Simulation summary

Compound, Symmetry, Functional, Result
Zn2IrCd, I-4m2, PET-OMat-S (machine-learned potential), GH 33.02 GPa; Young's modulus (Voigt–Reuss–Hill average) 91.55 GPa; C11 151.6 GPa; C12 145.7 GPa; C13 104.9 GPa; C33 192.4 GPa
Sn2Ge2Te5Se3, P1, PET-MAD-S 1.6 (machine-learned potential), GH 10.14 GPa; Young's modulus (Voigt–Reuss–Hill average) 26.17 GPa; highest zone-center phonon frequency of the computed cell 276.3 cm-1; mixing energy relative to SnGeSe4 and SnGeTe4 in the P-42c structure 3.745 meV/atom; ν_VRH 0.291; polycrystalline P-wave velocity 2.588 km s⁻¹